Simulation summary

compound	space group	case	method	result	experiment
Na2CdGeS4	I-42m	-	HSE06	calculated Eg (direct) 3.038 eV; harmonic average of the effective mass of holes over crystal directions 1.417 m_e	-
yttrium heptatantalate (YTa7O19)	P-6c2	-	SCAN+rVV10	calculated Eg (direct) 3.716 eV	-
B1 calcia	-	-1.2% biaxial strain in the (110) plane	r2SCAN	calculated Eg (direct) 4.512 eV	unstrained CaO (NaCl type, Fm-3m): smallest direct gap 6.88 eV (single crystal, 2 K, direct gap at X point)
C16F8I2	P21/c	at 2 GPa	HSE06+D3(BJ)	calculated Eg (direct) 2.769 eV	-